## ZrHfSe4 (space group C2/m)
PET-OMat-S+D3(BJ) (machine-learned potential) results
V/N: 24.3 A^3/atom